With HSE06, we obtain for Au2InSn (space group R3m) (remark: doubtful) an average vF of 11.82 10⁵ m/s.